Simulation summary

* Sn3GeSi10 (space group Cm), neutral Si vacancy (site 6 of 10), 42-atom cell: HSE06 mean density of states in a window of roughly ±0.4 eV centred on EF 0.162 states/eV per atom